DFT (PBEsol) run on 1T-palladium ditelluride finished: DOS near E_F (about ±0.4 eV) = 0.434 states/eV per atom